Computed values

compound	symmetry	system	theory	Seebeck coefficient at 900 K and a carrier concentration of 1e+18 cm⁻³ [uV/K]	Seebeck coefficient at 900 K and a carrier concentration of 1e+19 cm⁻³ [uV/K]	Seebeck coefficient at 900 K and a carrier concentration of 1e+20 cm⁻³ [uV/K]	Seebeck coefficient at 900 K and a carrier concentration of 1e+21 cm⁻³ [uV/K]
Al2Mg2Te2Se3	#164	holes	r²SCAN + SOC	702	505	314	147